DFT results

Compound	Symmetry	System	Theory	Remark	Result	observed
IrCoCu4Al6	P2/m	-	DFT (LDA)	-	density of states within about 0.4 eV of the Fermi level 0.349 states/eV per atom	-
NbW2ReS8	Pmm2	(010) biaxial strain, ε∥ = -2.4%, ε⊥ = 0	GFN1-xTB (tight binding)	doubtful: it relaxed to a cell whose proportions differ from the given one's by over 8%	density of states within about 0.4 eV of the Fermi level 0.461 states/eV per atom; energy relative to the unstrained cell 10.71 meV/atom; mean in-plane stress, positive in tension -4.419 GPa	-
TaVO4	Cmmm	FM	revPBE	-	density of states within about 0.4 eV of the Fermi level 0.473 states/eV per atom; spin polarisation near the Fermi level 93.84 %; largest spin moment on one atom 1.647 μB	-
tritungsten carbide (W3C)	Pnma	at the lattice parameters of Cr3C	WC	-	density of states within about 0.4 eV of the Fermi level 0.390 states/eV per atom	-
ZrWB4	P-6m2	-	DFT-PBE	-	density of states within about 0.4 eV of the Fermi level 0.193 states/eV per atom	-
NiAs-type VP	P63/mmc	-	DFT-PBEsol	-	density of states within about 0.4 eV of the Fermi level 0.616 states/eV per atom	-
CuFePCl	Pmm2	-	PBE+D3(BJ)	-	density of states within about 0.4 eV of the Fermi level 0.408 states/eV per atom; largest spin moment on one atom 2.721 μB	-
nickel digermanide (NiGe2)	Cmce	-1% (001) biaxial strain	vdW-DF-cx	-	density of states within about 0.4 eV of the Fermi level 0.367 states/eV per atom; mean in-plane stress, positive in tension -2.697 GPa	-
AgCuAs2S2	Pmc2_1	uniaxial strain ε = +1.6% along [100]	DFT-PBEsol	-	density of states within about 0.4 eV of the Fermi level 0.130 states/eV per atom; energy relative to the unstrained cell 0.796 meV/atom; uniaxial stress, positive in tension 0.710 GPa	-
ε-AuSn2	-	+1.5% (001) biaxial strain	SCAN	-	density of states within about 0.4 eV of the Fermi level 0.358 states/eV per atom	-
W3Mo	C2/m	R-3m configuration	PW91	-	density of states within about 0.4 eV of the Fermi level 0.537 states/eV per atom; energy relative to the P2/m order -0.210 meV/atom	-
NbMoN2	Cm	-1% (001) biaxial strain	DFT-PBEsol	-	density of states within about 0.4 eV of the Fermi level 0.374 states/eV per atom; energy relative to the unstrained cell 5.123 meV/atom; mean in-plane stress, positive in tension -7.770 GPa	-
TaWMo2Se8	Pmm2	+1% (010) biaxial strain	GFN1-xTB (tight binding)	-	density of states within about 0.4 eV of the Fermi level 0.303 states/eV per atom; energy relative to the unstrained cell 2.064 meV/atom; mean in-plane stress, positive in tension 1.687 GPa	-
CoAuSe4	P2_1/c	-1% (001) biaxial strain	DFT (LDA)	-	density of states within about 0.4 eV of the Fermi level 0.544 states/eV per atom	-
Zr2TaCo2Si3	Cmc2_1	-1.6% (001) biaxial strain	DFT-PBEsol	-	density of states within about 0.4 eV of the Fermi level 0.644 states/eV per atom; energy relative to the unstrained cell 9.286 meV/atom; mean in-plane stress, positive in tension -6.550 GPa	-
La3Ti2AlO9	P4/mmm	(100) biaxial strain, ε∥ = +2%, ε⊥ = 0	DFT (LDA)	-	density of states within about 0.4 eV of the Fermi level 0.274 states/eV per atom	-
ZrMoCS	P-6m2	P-6m2-type order, 100% pairs of dissimilar atoms	DFT-PBE	-	density of states within about 0.4 eV of the Fermi level 0.497 states/eV per atom	-
cubic rubidium copper trifluoride	-	-	DFT (LDA)	-	density of states within about 0.4 eV of the Fermi level 0.337 states/eV per atom	-
ZrRe2O8	P-3m1	at the lattice parameters of ZrMo2O8	DFT-r2SCAN	-	density of states within about 0.4 eV of the Fermi level 0.423 states/eV per atom	-
TaNbN2	P3m1	-	LAK	-	density of states within about 0.4 eV of the Fermi level 0.153 states/eV per atom	-
FeCo2NiGe8	P4/mmm	at 4 GPa	DFT-PBE	doubtful	density of states within about 0.4 eV of the Fermi level 0.477 states/eV per atom	-
FePt3	P4/mmm	+2.25% (001) biaxial strain	DFT-PBE	-	density of states within about 0.4 eV of the Fermi level 0.953 states/eV per atom; largest spin moment on one atom 3.270 μB	unstrained FePt3 (Cu3Au type, Pm-3m): ordered moment = 3.3 μB (for Fe, atomically ordered, neutron diffraction)
Cr3P	I-42m	(110) biaxial strain, ε∥ = -3%, ε⊥ = 0	PW91	-	density of states within about 0.4 eV of the Fermi level 0.938 states/eV per atom	-
Mn3ZnC	Pm-3m	spins alternating (111) planes	DFT-PBEsol	doubtful	density of states within about 0.4 eV of the Fermi level 0.942 states/eV per atom	-